Relaxed structures from a DFT study of interstitial Li at the P core of the 90° Shockley partial in GaP (F-43m)

They can include metastable forms and reference structures, such as a clean host or a free molecule. Learned potentials proposed many of the starting structures, and made any amorphous part.

The defect in the dipole's cell (Ga288LiP288, charge +1), relaxed in r2SCAN:
577
Lattice="18.8726 -18.9398 0.0166 21.1277 18.9398 -0.0294 0 0 15.4207" pbc="T T T"
Ga 21.854 -15.374 0.012
P 15.074 -13.008 0.011
P 21.751 -13.013 0.008
Ga 17.309 -12.216 0.012
P 10.559 -9.854 0.02
P 17.277 -9.853 0.008
Ga 19.509 -9.068 0.006
P 19.545 -6.705 0.006
P 26.153 -6.721 0.002
Ga 28.367 -5.97 0.024
Ga 8.267 -5.873 0.015
Ga 21.772 -5.915 0.003
P 28.42 -3.599 0.021
P 8.177 -3.514 0.012
P 21.896 -3.549 0
Ga 3.661 -2.752 0.012
Ga 17.499 -2.754 0
P 17.837 -0.406 0
Ga 1.065 0.41 0.019
Ga 7.596 0.392 0.048
P 34.077 2.727 0.002
P 20.338 2.761 -0.004
P 13.815 2.885 -0.008
Ga 16.006 3.605 0
Ga 22.576 3.563 -0.007
Ga 36.308 3.573 -0.008
P 16.075 5.949 0.006
P 22.684 5.924 -0.002
P 29.431 5.869 0.033
Ga 18.279 6.718 -0.001
Ga 24.922 6.706 0.002
Ga 31.675 6.695 0.001
P 11.668 9.046 -0.01
P 18.296 9.074 0.003
P 24.957 9.073 -0.002
Ga 13.876 9.803 0.028
Ga 20.505 9.865 -0.008
Ga 27.192 9.868 0.01
P 20.465 12.232 -0.012
P 27.166 12.237 -0.007
Ga 16.046 12.936 -0.009
Ga 22.684 13.02 -0.013
P 22.566 15.382 -0.025
Ga 18.159 16.117 0.049
P 3.303 -0.398 0.068
Ga 29.409 3.482 0.092
P 13.849 12.156 0.071
Ga 30.63 -2.893 0.247
Ga 13.392 0.586 0.231
P 31.254 -0.602 0.754
Ga 11.167 0.583 1.292
P 33.318 -0.6 1.649
P 11.775 -3.426 1.787
P 10.555 2.828 1.824
P 16.326 -16.162 1.937
Ga 18.55 -15.361 1.941
P 18.43 -13.007 1.936
P 25.042 -12.982 1.913
Ga 13.914 -12.246 1.941
Ga 20.651 -12.221 1.934
P 13.91 -9.863 1.933
P 20.613 -9.862 1.931
P 27.217 -9.863 1.915
Ga 16.157 -9.065 1.938
Ga 22.827 -9.07 1.931
Ga 29.437 -9.147 1.929
P 29.427 -6.81 1.936
P 16.197 -6.694 1.94
P 22.855 -6.712 1.93
P 9.452 -6.628 1.938
Ga 18.444 -5.912 1.935
Ga 25.07 -5.94 1.928
Ga 11.713 -5.812 1.873
P 25.16 -3.576 1.924
P 4.825 -3.527 1.947
P 18.572 -3.547 1.938
Ga 33.741 -2.922 1.935
Ga 27.368 -2.823 1.943
Ga 14.127 -2.696 1.903
Ga 20.819 -2.747 1.925
P 27.704 -0.462 1.869
P 21.147 -0.394 1.906
Ga 23.408 0.408 1.858
Ga 37.777 0.43 1.932
P 4.074 2.764 1.921
P 17.045 2.76 1.927
P 23.699 2.76 1.91
Ga 32.829 3.443 1.938
Ga 25.975 3.527 1.919
Ga 6.246 3.61 1.889
Ga 19.257 3.556 1.927
Ga 12.718 3.666 1.898
P 32.793 5.843 1.919
P 19.362 5.918 1.927
P 26.055 5.9 1.924
P 12.764 5.995 1.925
Ga 8.37 6.737 1.873
Ga 14.979 6.711 1.934
Ga 21.58 6.716 1.925
P 21.614 9.081 1.923
P 28.336 9.069 1.937
Ga 17.185 9.839 1.931
Ga 23.84 9.874 1.924
P 17.145 12.199 1.931
P 23.812 12.241 1.918
Ga 19.348 12.98 1.923
Ga 26.043 13.048 1.923
P 19.253 15.346 1.945
Ga 21.445 16.172 1.907
P 21.113 18.532 1.904
Ga 9.44 -9.022 1.952
Ga 31.62 -6.064 2.042
Ga 7.061 -2.682 1.978
P 14.64 -0.382 1.976
Ga 4.454 0.41 1.98
Ga 16.837 0.396 1.952
Ga 28.309 6.68 1.965
P 14.984 9.056 1.951
P 6.736 -0.328 2.099
P 30.487 2.657 2.068
P 31.583 -3.722 2.177
Ga 29.85 0.371 2.384
P 11.319 -0.349 3.52
Ga 26.597 0.387 3.748
Ga 34.293 0.398 3.724
Ga 26.116 -9.116 3.848
P 12.815 -6.63 3.833
Ga 24.113 -2.766 3.848
Ga 10.761 -2.641 3.768
P 24.393 -0.408 3.821
P 36.588 -0.414 3.765
Ga 1.079 0.409 3.844
P 34.049 2.743 3.838
P 13.746 2.763 3.813
P 7.284 2.887 3.837
Ga 15.953 3.541 3.849
Ga 22.59 3.559 3.842
Ga 36.298 3.56 3.829
Ga 9.482 3.654 3.768
P 22.696 5.926 3.847
P 9.467 5.994 3.795
Ga 11.672 6.739 3.849
Ga 24.935 6.716 3.849
P 24.977 9.091 3.847
P 27.221 12.293 3.845
Ga 22.674 13.009 3.843
P 22.557 15.371 3.836
Ga 18.114 16.172 3.841
P 19.652 -16.172 3.865
Ga 21.861 -15.375 3.868
P 15.069 -13.019 3.862
P 21.747 -13.02 3.861
Ga 17.306 -12.224 3.862
Ga 23.952 -12.23 3.855
P 10.559 -9.862 3.873
P 17.279 -9.862 3.86
P 23.908 -9.877 3.856
Ga 19.51 -9.074 3.859
Ga 12.794 -9.021 3.854
P 26.115 -6.774 3.855
P 19.548 -6.712 3.857
Ga 28.333 -6.093 3.864
Ga 15.083 -5.87 3.865
Ga 21.771 -5.916 3.855
Ga 8.34 -5.768 3.872
P 28.327 -3.771 3.852
P 21.891 -3.555 3.851
P 34.834 -3.622 3.876
P 15.181 -3.501 3.873
P 8.36 -3.356 3.873
Ga 3.641 -2.762 3.865
Ga 17.472 -2.738 3.864
P 3.301 -0.404 3.862
P 17.832 -0.39 3.913
Ga 13.531 0.385 3.886
Ga 20.085 0.404 3.865
P 27.073 2.717 3.872
P 20.351 2.762 3.85
P 16.046 5.904 3.859
P 29.426 5.863 3.919
Ga 18.256 6.691 3.853
Ga 31.677 6.684 3.856
P 11.663 9.076 3.857
P 18.284 9.052 3.855
Ga 13.883 9.796 3.886
Ga 20.495 9.848 3.853
Ga 27.218 9.905 3.857
P 13.865 12.136 3.926
P 20.46 12.211 3.85
Ga 16.043 12.956 3.867
Ga 29.395 3.475 3.986
Ga 30.439 -2.922 4.108
Ga 7.731 0.581 4.098
P 29.875 -0.614 4.648
Ga 9.951 0.575 5.163
P 27.8 -0.605 5.514
P 33.415 -0.464 5.693
Ga 37.733 0.409 5.701
P 10.523 2.821 5.679
Ga 12.726 3.572 5.748
Ga 8.374 6.729 5.738
P 21.117 18.543 5.733
P 16.303 -16.173 5.785
Ga 18.532 -15.375 5.79
P 18.421 -13.017 5.791
P 25.041 -12.982 5.795
Ga 13.947 -12.208 5.79
Ga 20.644 -12.229 5.79
P 20.606 -9.869 5.788
P 27.22 -9.864 5.776
P 13.927 -9.838 5.778
Ga 16.169 -9.056 5.785
Ga 22.821 -9.078 5.781
Ga 29.433 -9.125 5.802
Ga 9.44 -9.026 5.8
P 29.427 -6.785 5.811
P 16.208 -6.693 5.78
P 22.844 -6.722 5.784
P 9.45 -6.632 5.797
Ga 25.059 -5.964 5.783
Ga 18.452 -5.912 5.784
Ga 11.709 -5.815 5.78
P 4.806 -3.554 5.783
P 18.581 -3.552 5.78
P 25.132 -3.61 5.782
P 11.762 -3.425 5.778
Ga 27.339 -2.914 5.762
Ga 20.825 -2.752 5.78
Ga 33.723 -2.83 5.789
Ga 7.025 -2.696 5.782
Ga 14.085 -2.676 5.822
P 21.157 -0.4 5.786
Ga 4.297 0.401 5.819
Ga 16.684 0.403 5.833
Ga 23.384 0.419 5.766
P 4.068 2.767 5.782
P 17.025 2.756 5.782
P 23.682 2.771 5.778
Ga 19.25 3.545 5.775
Ga 6.249 3.611 5.786
Ga 25.943 3.555 5.774
Ga 32.915 3.55 5.805
P 12.753 5.929 5.763
P 19.357 5.911 5.78
P 26.044 5.92 5.784
P 32.842 5.915 5.781
Ga 14.962 6.688 5.788
Ga 21.579 6.703 5.775
Ga 28.295 6.705 5.82
P 14.978 9.039 5.809
P 21.613 9.067 5.776
P 28.33 9.085 5.793
Ga 17.183 9.823 5.783
Ga 23.838 9.86 5.775
P 17.152 12.179 5.781
P 23.805 12.225 5.768
Ga 19.343 13.001 5.771
Ga 26.034 13.028 5.768
P 19.235 15.368 5.756
Ga 21.432 16.18 5.758
Ga 31.631 -6.05 5.866
P 6.483 -0.383 5.855
P 14.39 -0.325 5.942
P 30.683 2.707 5.927
P 31.6 -3.706 5.952
Ga 31.277 0.414 6.23
P 9.797 -0.374 7.371
Ga 10.405 -2.666 7.616
P 24.546 -0.406 7.632
Ga 26.846 0.391 7.584
Ga 34.531 0.385 7.567
Ga 9.497 3.624 7.623
P 19.643 -16.174 7.719
Ga 21.852 -15.375 7.721
P 15.074 -13.008 7.72
P 21.75 -13.014 7.717
Ga 17.308 -12.216 7.72
Ga 23.948 -12.19 7.71
P 10.559 -9.854 7.731
P 17.277 -9.853 7.718
P 23.921 -9.84 7.711
Ga 19.509 -9.068 7.716
Ga 26.137 -9.076 7.702
Ga 12.802 -9.045 7.71
P 12.843 -6.67 7.688
P 19.545 -6.705 7.716
P 26.157 -6.72 7.712
Ga 28.371 -5.966 7.73
Ga 8.267 -5.873 7.726
Ga 15.102 -5.898 7.711
Ga 21.772 -5.914 7.713
P 28.435 -3.597 7.727
P 34.828 -3.649 7.702
P 8.177 -3.514 7.723
P 15.229 -3.538 7.706
P 21.895 -3.549 7.71
Ga 3.664 -2.752 7.721
Ga 17.498 -2.754 7.711
Ga 24.122 -2.754 7.702
P 17.837 -0.405 7.711
P 36.733 -0.42 7.657
Ga 1.059 0.404 7.72
Ga 20.066 0.405 7.695
P 27.11 2.737 7.676
P 34.078 2.721 7.714
P 7.335 2.775 7.693
P 20.338 2.761 7.706
P 13.815 2.885 7.702
Ga 16.006 3.604 7.71
Ga 22.576 3.564 7.704
Ga 36.305 3.572 7.695
P 16.075 5.948 7.716
P 22.684 5.924 7.709
P 29.431 5.869 7.744
P 9.463 5.966 7.659
Ga 11.674 6.706 7.688
Ga 18.278 6.719 7.709
Ga 24.922 6.706 7.713
Ga 31.675 6.695 7.71
P 11.667 9.046 7.7
P 18.296 9.074 7.713
P 24.956 9.073 7.709
Ga 13.874 9.805 7.736
Ga 20.507 9.86 7.703
Ga 27.192 9.868 7.72
P 20.469 12.222 7.694
P 27.166 12.237 7.704
Ga 16.043 12.939 7.702
Ga 22.684 13.019 7.697
P 22.573 15.381 7.682
Ga 18.114 16.153 7.67
P 3.3 -0.399 7.776
Ga 7.595 0.392 7.758
Ga 29.41 3.482 7.798
P 13.848 12.155 7.779
Ga 30.652 -2.895 7.935
Ga 13.392 0.586 7.942
P 31.254 -0.6 8.459
Ga 11.167 0.583 9.002
P 33.323 -0.6 9.343
P 11.775 -3.426 9.498
P 10.555 2.828 9.534
P 16.326 -16.163 9.643
Ga 18.55 -15.362 9.647
P 18.43 -13.008 9.645
P 25.042 -12.982 9.623
Ga 13.914 -12.246 9.648
Ga 20.65 -12.221 9.643
P 13.91 -9.863 9.643
P 20.613 -9.862 9.641
P 27.217 -9.863 9.625
Ga 16.156 -9.065 9.647
Ga 22.827 -9.07 9.64
Ga 29.437 -9.147 9.638
P 29.428 -6.809 9.645
P 22.855 -6.712 9.639
P 9.452 -6.628 9.649
Ga 18.444 -5.912 9.645
Ga 25.07 -5.94 9.636
Ga 11.713 -5.812 9.584
P 25.16 -3.576 9.63
P 18.572 -3.547 9.649
Ga 33.742 -2.919 9.638
Ga 27.369 -2.822 9.643
Ga 14.127 -2.696 9.613
Ga 20.819 -2.747 9.635
P 27.704 -0.462 9.578
P 21.147 -0.394 9.617
Ga 23.409 0.407 9.568
Ga 37.781 0.43 9.572
P 4.074 2.764 9.63
P 17.045 2.76 9.637
P 23.699 2.761 9.621
Ga 32.831 3.443 9.64
Ga 25.975 3.527 9.629
Ga 6.246 3.61 9.599
Ga 19.257 3.556 9.637
Ga 12.718 3.666 9.608
P 32.793 5.843 9.63
P 19.362 5.918 9.637
P 26.055 5.9 9.635
P 12.764 5.995 9.634
Ga 8.37 6.737 9.583
Ga 14.979 6.711 9.643
Ga 21.58 6.716 9.637
P 21.614 9.081 9.636
P 28.336 9.07 9.648
Ga 17.185 9.839 9.642
Ga 23.84 9.874 9.635
P 17.145 12.199 9.641
P 23.812 12.241 9.629
Ga 19.35 12.976 9.623
Ga 26.044 13.048 9.634
P 19.258 15.341 9.57
Ga 21.448 16.172 9.608
P 21.115 18.531 9.615
Ga 9.44 -9.022 9.662
P 16.197 -6.694 9.651
Ga 31.621 -6.063 9.747
P 4.825 -3.527 9.658
Ga 7.061 -2.682 9.689
P 14.64 -0.382 9.687
Ga 4.454 0.41 9.686
Ga 16.837 0.396 9.662
Ga 28.309 6.68 9.675
P 14.984 9.056 9.659
P 6.736 -0.328 9.808
P 30.487 2.659 9.776
P 31.584 -3.721 9.884
Ga 29.852 0.372 10.084
P 11.319 -0.349 11.231
Ga 34.272 0.394 11.404
P 12.815 -6.63 11.544
Ga 10.761 -2.641 11.478
P 24.394 -0.408 11.531
P 36.609 -0.401 11.453
Ga 1.086 0.414 11.546
Ga 26.598 0.387 11.457
P 34.047 2.739 11.549
P 13.746 2.764 11.524
P 7.284 2.887 11.547
Ga 36.298 3.558 11.531
Ga 9.482 3.654 11.478
P 9.468 5.994 11.505
P 22.552 15.371 11.544
Ga 18.164 16.133 11.453
P 19.653 -16.17 11.573
Ga 21.863 -15.374 11.577
P 15.068 -13.022 11.571
P 21.747 -13.019 11.571
Ga 17.306 -12.225 11.571
Ga 23.953 -12.23 11.565
P 10.559 -9.862 11.583
P 17.278 -9.863 11.57
P 23.907 -9.877 11.566
Ga 19.51 -9.075 11.568
Ga 26.115 -9.117 11.557
Ga 12.794 -9.021 11.564
P 26.112 -6.775 11.564
P 19.548 -6.712 11.567
Ga 28.33 -6.096 11.57
Ga 15.083 -5.871 11.576
Ga 21.771 -5.917 11.565
Ga 8.34 -5.767 11.582
P 28.313 -3.773 11.557
P 21.892 -3.555 11.561
P 34.837 -3.611 11.592
P 15.182 -3.502 11.584
P 8.36 -3.356 11.584
Ga 3.639 -2.762 11.575
Ga 24.114 -2.766 11.556
Ga 17.473 -2.738 11.574
P 3.304 -0.403 11.571
P 17.832 -0.39 11.623
Ga 13.531 0.385 11.597
Ga 20.085 0.404 11.575
P 27.073 2.717 11.582
P 20.351 2.762 11.561
Ga 15.953 3.542 11.559
Ga 22.59 3.559 11.553
P 16.046 5.904 11.569
P 22.697 5.926 11.558
P 29.426 5.862 11.629
Ga 11.673 6.739 11.559
Ga 18.257 6.69 11.564
Ga 24.936 6.716 11.56
Ga 31.676 6.684 11.565
P 11.664 9.077 11.567
P 18.285 9.052 11.565
P 24.977 9.091 11.559
Ga 13.884 9.795 11.594
Ga 20.494 9.852 11.564
Ga 27.218 9.905 11.568
P 13.866 12.137 11.634
P 20.458 12.219 11.559
P 27.221 12.293 11.556
Ga 16.048 12.951 11.578
Ga 22.675 13.01 11.553
Ga 29.394 3.475 11.692
Ga 30.42 -2.919 11.794
Ga 7.731 0.581 11.808
P 29.876 -0.614 12.354
Ga 9.951 0.575 12.873
P 27.802 -0.604 13.225
P 33.408 -0.487 13.399
Ga 37.781 0.449 13.412
P 10.523 2.822 13.39
Ga 8.372 6.725 13.448
P 21.136 18.547 13.444
P 16.307 -16.156 13.494
Ga 18.543 -15.368 13.5
P 18.423 -13.012 13.502
P 25.039 -12.983 13.505
Ga 13.948 -12.21 13.5
Ga 20.646 -12.227 13.5
P 20.607 -9.868 13.499
P 27.214 -9.869 13.486
P 13.927 -9.839 13.488
Ga 16.17 -9.057 13.496
Ga 22.821 -9.078 13.492
Ga 29.427 -9.135 13.513
Ga 9.44 -9.026 13.51
P 29.413 -6.798 13.521
P 16.208 -6.694 13.49
P 22.844 -6.722 13.494
P 9.451 -6.632 13.508
Ga 25.058 -5.964 13.493
Ga 18.453 -5.913 13.494
Ga 11.709 -5.815 13.49
P 4.802 -3.553 13.494
P 18.582 -3.553 13.49
P 25.129 -3.61 13.492
P 11.762 -3.425 13.488
Ga 27.335 -2.913 13.471
Ga 33.608 -2.908 13.495
Ga 20.826 -2.752 13.49
Ga 7.024 -2.696 13.493
Ga 14.085 -2.676 13.533
Li 35.79 -1.591 13.461
P 21.158 -0.4 13.496
Ga 4.298 0.401 13.53
Ga 16.684 0.403 13.543
Ga 23.385 0.418 13.477
P 4.067 2.768 13.493
P 17.025 2.757 13.492
P 23.682 2.77 13.489
Ga 19.251 3.545 13.485
Ga 6.249 3.61 13.497
Ga 12.726 3.572 13.458
Ga 25.943 3.554 13.484
Ga 32.914 3.553 13.512
P 12.753 5.929 13.473
P 19.357 5.911 13.49
P 26.044 5.919 13.495
P 32.842 5.915 13.491
Ga 14.962 6.688 13.499
Ga 21.579 6.705 13.486
Ga 28.295 6.704 13.53
P 14.978 9.04 13.519
P 21.612 9.071 13.487
P 28.33 9.085 13.503
Ga 17.184 9.819 13.493
Ga 23.839 9.861 13.486
P 17.153 12.178 13.492
P 23.805 12.226 13.479
Ga 19.341 13.004 13.482
Ga 26.033 13.028 13.478
P 19.221 15.388 13.465
Ga 21.433 16.182 13.468
Ga 31.619 -6.087 13.576
P 6.483 -0.382 13.566
P 30.684 2.707 13.637
P 31.517 -3.743 13.667
P 14.39 -0.325 13.652
Ga 31.257 0.414 13.955
P 9.797 -0.373 15.081
Ga 10.405 -2.665 15.326
P 24.546 -0.407 15.343
Ga 26.846 0.391 15.297
Ga 34.515 0.396 15.306
Ga 9.497 3.624 15.334
P 19.644 -16.17 15.432
Ga 23.948 -12.19 15.421
P 23.92 -9.841 15.421
Ga 26.135 -9.077 15.413
Ga 12.803 -9.046 15.42
P 12.843 -6.67 15.398
Ga 15.103 -5.898 15.421
P 34.828 -3.637 15.402
P 15.23 -3.539 15.416
Ga 24.123 -2.755 15.415
P 36.752 -0.402 15.385
Ga 20.066 0.405 15.405
P 27.11 2.736 15.387
P 7.335 2.775 15.403
P 9.463 5.966 15.37
Ga 11.675 6.705 15.399
